Computed values

crystal	space group	method	remark	result
tetragonal Y4Pd3Al16	P4/mmm	r2SCAN	-	median-to-maximum ratio of the plasma frequencies along the three principal axes 1; fraction of incident solar radiation absorbed by a flat surface 42 %; T_vis (daylight, 10 nm thick film) 16 %; Q_LSP (−ε′/ε″) at 633 nm 0.00; optical reflectivity at a wavelength of 633 nm 57 %; 633 nm reflectivity contrast between light polarizations 2 points
tetragonal PrSbTe	P4/nmm	r2SCAN	-	median-to-maximum ratio of the plasma frequencies along the three principal axes 1; fraction of incident solar radiation absorbed by a flat surface 52 %; T_vis (daylight, 200 nm thick film) 1 %; Q_LSP (−ε′/ε″) at 555 nm 0.00; optical reflectivity at a wavelength of 555 nm 27 %; 555 nm reflectivity contrast between light polarizations 10 points
CaCu5-type YFe5	P6/mmm	r2SCAN	-	median-to-maximum ratio of the plasma frequencies along the three principal axes 0.96; fraction of incident solar radiation absorbed by a flat surface 41 %; T_vis (daylight, 200 nm thick film) 0.00 %; Q_LSP (−ε′/ε″) at 555 nm 0.08; optical reflectivity at a wavelength of 555 nm 53 %; 555 nm reflectivity contrast between light polarizations 0 points
monoclinic Nb6SiC3	P21/m	r2SCAN	-	median-to-maximum ratio of the plasma frequencies along the three principal axes 0.86; fraction of incident solar radiation absorbed by a flat surface 43 %; T_vis (daylight, 10 nm thick film) 20 %; Q_LSP (−ε′/ε″) at 633 nm 0.00; optical reflectivity at a wavelength of 633 nm 54 %; 633 nm reflectivity contrast between light polarizations 1 points
orthorhombic TiMo3	Immm	r2SCAN	-	median-to-maximum ratio of the plasma frequencies along the three principal axes 0.95; fraction of incident solar radiation absorbed by a flat surface 33 %; T_vis (daylight, 10 nm thick film) 14 %; Q_LSP (−ε′/ε″) at 633 nm 0.11; optical reflectivity at a wavelength of 633 nm 63 %; 633 nm reflectivity contrast between light polarizations 4 points
cubic GaTa3N4	Pm-3m	r2SCAN	-	median-to-maximum ratio of the plasma frequencies along the three principal axes 1; fraction of incident solar radiation absorbed by a flat surface 13 %; T_vis (daylight, 10 nm thick film) 35 %; Q_LSP (−ε′/ε″) at 800 nm 2.69; optical reflectivity at a wavelength of 800 nm 90 %; 800 nm reflectivity contrast between light polarizations 0 points
rhombohedral Sn5SbTe4	R-3m	r²SCAN+rVV10	-	median-to-maximum ratio of the plasma frequencies along the three principal axes 0.96; fraction of incident solar radiation absorbed by a flat surface 30 %; T_vis (daylight, 200 nm thick film) 0.00 %; Q_LSP (−ε′/ε″) at 555 nm 0.61; optical reflectivity at a wavelength of 555 nm 71 %; 555 nm reflectivity contrast between light polarizations 1 points
rhombohedral Pd12Cu6Sb	R-3	r²SCAN+rVV10	-	median-to-maximum ratio of the plasma frequencies along the three principal axes 0.88; fraction of incident solar radiation absorbed by a flat surface 33 %; T_vis (daylight, 10 nm thick film) 25 %; Q_LSP (−ε′/ε″) at 1064 nm 0.58; optical reflectivity at a wavelength of 1064 nm 74 %; 1064 nm reflectivity contrast between light polarizations 2 points
orthorhombic TiNiSi	Pnma	r2SCAN	only rough, in a semimetal	median-to-maximum ratio of the plasma frequencies along the three principal axes 0.81
orthorhombic TiSe5	Cmcm	r2SCAN	only rough, in a semimetal	median-to-maximum ratio of the plasma frequencies along the three principal axes 0.65
PbHgSe	Cmme	r²SCAN+rVV10	-	median-to-maximum ratio of the plasma frequencies along the three principal axes 0.93; fraction of incident solar radiation absorbed by a flat surface 54 %; T_vis (daylight, 200 nm thick film) 0.00 %; Q_LSP (−ε′/ε″) at 555 nm 0.00; optical reflectivity at a wavelength of 555 nm 48 %; 555 nm reflectivity contrast between light polarizations 8 points
tetragonal TaNi2	I4/mmm	r2SCAN	-	median-to-maximum ratio of the plasma frequencies along the three principal axes 1; fraction of incident solar radiation absorbed by a flat surface 49 %; T_vis (daylight, 10 nm thick film) 16 %; Q_LSP (−ε′/ε″) at 350 nm 0.30; optical reflectivity at a wavelength of 350 nm 61 %; 350 nm reflectivity contrast between light polarizations 3 points
orthorhombic V5GaC2	Immm	r2SCAN	-	median-to-maximum ratio of the plasma frequencies along the three principal axes 0.97; fraction of incident solar radiation absorbed by a flat surface 42 %; T_vis (daylight, 200 nm thick film) 0.00 %; Q_LSP (−ε′/ε″) at 555 nm 0.00; optical reflectivity at a wavelength of 555 nm 53 %; 555 nm reflectivity contrast between light polarizations 9 points
orthorhombic CoHf6N4	Cmcm	r²SCAN+rVV10	-	median-to-maximum ratio of the plasma frequencies along the three principal axes 0.95; fraction of incident solar radiation absorbed by a flat surface 42 %; T_vis (daylight, 10 nm thick film) 29 %; Q_LSP (−ε′/ε″) at 633 nm 0.20; optical reflectivity at a wavelength of 633 nm 56 %; 633 nm reflectivity contrast between light polarizations 12 points
orthorhombic ZrCoP	Pnma	r2SCAN	only rough, in a semimetal	median-to-maximum ratio of the plasma frequencies along the three principal axes 0.90
Sc11Ge10	I4/mmm	r2SCAN	-	median-to-maximum ratio of the plasma frequencies along the three principal axes 1; fraction of incident solar radiation absorbed by a flat surface 48 %; T_vis (daylight, 10 nm thick film) 22 %; Q_LSP (−ε′/ε″) at 633 nm 0.00; optical reflectivity at a wavelength of 633 nm 50 %; 633 nm reflectivity contrast between light polarizations 9 points
tetragonal CsNb4O6	P4/mmm	r2SCAN	-	median-to-maximum ratio of the plasma frequencies along the three principal axes 0.97; fraction of incident solar radiation absorbed by a flat surface 59 %; T_vis (daylight, 10 nm thick film) 38 %; Q_LSP (−ε′/ε″) at 633 nm 0.00; optical reflectivity at a wavelength of 633 nm 42 %; 633 nm reflectivity contrast between light polarizations 6 points
orthorhombic La3Pd4Zn7	Immm	r2SCAN	-	median-to-maximum ratio of the plasma frequencies along the three principal axes 0.75; fraction of incident solar radiation absorbed by a flat surface 36 %; T_vis (daylight, 200 nm thick film) 0.00 %; Q_LSP (−ε′/ε″) at 555 nm 0.41; optical reflectivity at a wavelength of 555 nm 57 %; 555 nm reflectivity contrast between light polarizations 9 points
WAl5	P6322	r2SCAN	-	median-to-maximum ratio of the plasma frequencies along the three principal axes 1; fraction of incident solar radiation absorbed by a flat surface 45 %; T_vis (daylight, 200 nm thick film) 0.00 %; Q_LSP (−ε′/ε″) at 555 nm 0.00; optical reflectivity at a wavelength of 555 nm 56 %; 555 nm reflectivity contrast between light polarizations 15 points
orthorhombic YMoC2	Pnma	r2SCAN	-	median-to-maximum ratio of the plasma frequencies along the three principal axes 0.84; fraction of incident solar radiation absorbed by a flat surface 49 %; T_vis (daylight, 10 nm thick film) 27 %; Q_LSP (−ε′/ε″) at 633 nm 0.00; optical reflectivity at a wavelength of 633 nm 49 %; 633 nm reflectivity contrast between light polarizations 9 points
tetragonal TaWSi4	P4/mmm	r2SCAN	-	median-to-maximum ratio of the plasma frequencies along the three principal axes 1; fraction of incident solar radiation absorbed by a flat surface 52 %; T_vis (daylight, 200 nm thick film) 0.00 %; Q_LSP (−ε′/ε″) at 555 nm 0.00; optical reflectivity at a wavelength of 555 nm 48 %; 555 nm reflectivity contrast between light polarizations 12 points
MnPd4Au3	I4/mmm	r2SCAN	-	median-to-maximum ratio of the plasma frequencies along the three principal axes 1; fraction of incident solar radiation absorbed by a flat surface 36 %; T_vis (daylight, 10 nm thick film) 23 %; Q_LSP (−ε′/ε″) at 633 nm 0.29; optical reflectivity at a wavelength of 633 nm 60 %; 633 nm reflectivity contrast between light polarizations 0 points
tetragonal Nb2Si	I4/mcm	r2SCAN	-	median-to-maximum ratio of the plasma frequencies along the three principal axes 0.72; fraction of incident solar radiation absorbed by a flat surface 42 %; T_vis (daylight, 10 nm thick film) 17.9 %; Q_LSP (−ε′/ε″) at 555 nm 0.00; optical reflectivity at a wavelength of 555 nm 54 %; 555 nm reflectivity contrast between light polarizations 8 points
tetragonal HoSe2	P4/nmm	r²SCAN+rVV10	-	median-to-maximum ratio of the plasma frequencies along the three principal axes 1; fraction of incident solar radiation absorbed by a flat surface 47 %; T_vis (daylight, 10 nm thick film) 79 %; Q_LSP (−ε′/ε″) at 633 nm 0.00; optical reflectivity at a wavelength of 633 nm 51 %; 633 nm reflectivity contrast between light polarizations 35 points